First-principles data

* Ge–As–Se glass (25 at.% Ge, 22 at.% As and 53 at.% Se): r2SCAN (remark: a learned potential made the glass) static dielectric constant 10.829
* amorphous Si80Na15Zn5 oxide: r2SCAN+rVV10 (remark: a learned potential made the glass) density 2.42 g/cm³
* glassy W–Co–Si (56 at.% W, 39 at.% Co and 5 at.% Si): r2SCAN (remark: a learned potential made the glass; some cells are partly ordered; this method failed its lab check) vibrational thermal conductivity at 300 K 0.52 W/(m K)
* Sn-Zn-O glass (cation ratio Sn:Zn = 70:30): r2SCAN+rVV10 (remark: a learned potential made the glass) harmonic heat capacity (500 K) 0.465 J/(g K), harmonic heat capacity (600 K) 0.480 J/(g K)
* amorphous Sb48Ge5Se47: r2SCAN+rVV10 (remark: a learned potential made the glass) mean Born charge (Ge) 2.30 e, mean Born charge (Sb) 2.00 e, mean Born charge (Se) -2.30 e
* silicon magnesium oxide glass (Mg/(Si+Mg) = 0.39): r2SCAN+rVV10 (remark: a learned potential made the glass) mean Born charge (Mg) 2.02 e, mean Born charge (O) -1.67 e, mean Born charge (Si) 3.11 e
* amorphous As29Ga8Si5Se58: a learned potential density 4.171 g/cm³, number density 33.712 atoms/nm³, mean coordination 2.612
* Ga–As–Se–S glass (12 at.% Ga, 12 at.% As, 47.1 at.% Se and 28.9 at.% S): r2SCAN+D3 (remark: a learned potential made the glass) formation energy -0.153 eV/atom
* amorphous C35Si31H18N16 at 2.638 g/cm³: r2SCAN+rVV10 (remark: a learned potential made the glass) harmonic heat capacity (500 K) 1.12 J/(g K), harmonic heat capacity (600 K) 1.22 J/(g K)
* amorphous In35Sn35Ge30 oxide: r2SCAN+rVV10 (remark: a learned potential made the glass; this method failed its lab check; its conductivities tend to be low) Allen-Feldman thermal conductivity at 300 K 0.724 W/(m K), thermal diffusivity at 300 K 0.302 mm²/s
* amorphous Sn52Zn28Ge20 oxide: r2SCAN+rVV10 (remark: a learned potential made the glass) mean Born charge (Ge) 3.60 e, mean Born charge (O) -1.99 e, mean Born charge (Sn) 4.03 e, mean Born charge (Zn) 2.22 e
* titanium germanium tantalum oxide glass (Ge/(Ti+Ge+Ta) = 0.33, Ta/(Ti+Ge+Ta) = 0.21): r2SCAN+rVV10 (remark: a learned potential made the glass; this method failed its lab check; its conductivities tend to be low) Allen-Feldman thermal conductivity (100 K) 0.386 W/(m K), Allen-Feldman thermal conductivity (150 K) 0.531 W/(m K), Allen-Feldman thermal conductivity (200 K) 0.634 W/(m K), Allen-Feldman thermal conductivity (250 K) 0.710 W/(m K), Allen-Feldman thermal conductivity (400 K) 0.841 W/(m K), Allen-Feldman thermal conductivity (500 K) 0.886 W/(m K)